Calculations on cyclo[C(CH2CH3)(SiCl2)CHCHCHCH](ads) → cyclo[C(CH2CH3)(SiCl)CHCHCHCH](ads) + Cl(ads) on the Ni-terminated (100) surface of δ-Ni2Si, indexed with b < a < c with RPBE//rev-vdW-DF2 yield a forward barrier Ea,fwd, referenced to the adsorbed reactant of 0.29 eV.